Simulation summary

r2SCAN predicts that Heusler Ni2MnGe (remark: metallic, and in good metals electrons carry most of the heat) has a ratio of bulk modulus to shear modulus of 4.94, a longitudinal speed of sound of 5.10 km/s, a shear-wave speed c_s of 2.04 km/s, an average sound speed v_avg of 2.31 km/s, a Debye temperature T_D of 300 K and a minimum lattice thermal conductivity of 0.97 W/m-K. r2SCAN predicts that antiperovskite Mn4N (Pm-3m) has a formation enthalpy of -0.3 eV atom⁻¹. As measured, it has a formation enthalpy of -126.8 kJ/mol (298 K).